{"formula": "Fr4CuSi2O7", "sg": "P-1", "xc": "DFT (r2SCAN)", "cell volume per atom [Å³ per atom]": 21.8}